Simulation summary

Calculations on Cd3SSe2 (Immm) with GGA-PBEsol yield an energy of formation of -0.49 eV per atom.
With PBEsol+U, we obtain for Cs4MnCoS4 (I222) a largest spin moment on one atom of 4.290 μB.